We ran hybrid DFT (HSE06) on a (100) thin film of GdVO4 (gadolinium orthovanadate) (approximately 7 Å thick, with Se on the outermost O sites) and found that its magnetic moment is 1.17 μ_B/atom.

We ran DFT (PBEsol) on the (110) surface of Fe2Co (space group I4/mmm) (7.9 Å film) and found that its magnetic moment is 2.35 μ_B/atom.

When CeSeCl (space group P4/nmm) is calculated with hybrid DFT (HSE06), the magnetic moment is 0.33 μ_B/atom.

We ran DFT (PBEsol) on a (001) thin film of RuGaO4 (thickness ≈ 8 Å, indexed as {101} in the underlying tetragonal cell) and found that its magnetic moment is 0.06 μ_B/atom.

We ran hybrid DFT (HSE06) on Ni2Rh2Pd (space group Immm) (remark: doubtful: the cell isn't fully relaxed) and found that its magnetic moment is 0.98 μ_B/atom.

We ran DFT (PBEsol) on Mn4Co3Ni (space group P4/mmm) and found that its magnetic moment is 2.07 μ_B/atom.

When Ir3Co4 (space group I4/mmm) is calculated with DFT (PBEsol) (remark: doubtful: it relaxed to a cell whose proportions differ from the given one's by over 8%), the magnetic moment is 0.87 μ_B/atom.

When a (110)-oriented surface of CoB (cobalt monoboride) (space group Pnma) (slab thickness = 3.9 Å) is calculated with MVS, the magnetic moment is 0.34 μ_B/atom.